At the PET-OMat-S (machine-learned potential) level, Fe2WCSn [P4/mmm] (+1% biaxial strain in the (001) plane) shows an E_strained − E_unstrained of 3.006 meV atom⁻¹ and a mean in-plane normal stress in the tension-positive convention of 3.588 GPa.
At the MACE-MPA-0 (machine-learned potential) level, Zr2MoGe2 [P4/mbm, no. 127] (+1% biaxial strain in the (100) plane) shows an E_strained − E_unstrained of -2.967 meV atom⁻¹ and a mean in-plane normal stress in the tension-positive convention of -0.397 GPa.